Computed values

## 4H-SiC [P63mc], S on C's site next to interstitial N, 4H polytype, charge 0, spin 1/2, on the hexagonal site of C, about C1 symmetry, nucleus: C with 4 Si at 1.84 to 1.88 Å, 1.84 Å from the atom with the most spin
HSE06 results
remark: this charge is never the stable one
isotropic ¹³C hyperfine coupling a: 41.0 MHz
axial ¹³C hyperfine coupling b (A∥ = a + 2b): 2.16 MHz
net spin on the atom (in its Voronoi cell): 0.038 electrons
net s spin on the atom (in its PAW sphere): 0.006 electrons
net p spin on the atom (in its PAW sphere): 0.007 electrons